| Compound | System | Functional | Remark | Segregation energy relative to the equivalent site in bulk NiSi (negative if bound), most stable site [eV] |
|---|---|---|---|---|
| Cl substituting for Si at the (101) twin boundary in MnP-type NiSi | 0.99 solute atoms per nm² | RPBE | not checked against measurements; a lower structure may exist | -0.56 |